DFT results

B3LYP-D4/C-PCM with 12 explicit outer waters predicts that [GaI(H2O)5]²⁺(aq) (singlet with an octahedral ligand arrangement) has a mean bond length from Ga to I of 2.681 Å, a mean bond length from Ga to water of 2.026 Å, a number of hydrogen bonds donated to the outer waters of 8 and a number of hydrogen bonds accepted from the outer waters of 1.